{"formula": "gas-phase dissociative ionization e⁻ + HfCl4(OMe2) → HfCl4⁺ + Me2O + 2 e⁻", "xc": "B2GP-PLYP-D3(BJ)//ωB97X-D3(BJ)", "remark": "not checked against measurements", "thermochemical threshold at 0 K [eV]": 12.24}
{"formula": "the reaction CCHCCHCHCC* → CCHCHCCHC* + C* on Ru(0001)", "xc": "optB88-vdW//rev-vdW-DF2", "remark": "the same calculation in rev-vdW-DF2 missed its lab check", "transition-state energy relative to the adsorbed reactant [eV]": 1.16}